Simulation summary

Formula	Case	Method	Remark	Segregation energy from a substitutional site in bulk RuAl (negative if bound) [eV]
Al on the Ru sublattice at the Σ9 (221)[1-10] symmetric tilt GB of CsCl-ordered RuAl	substituting on the most compressed Ru site, one antisite atom per 0.80 nm²	r2SCAN	not checked against measurements; the antisite atom relaxes over 1 Å off that site	-0.04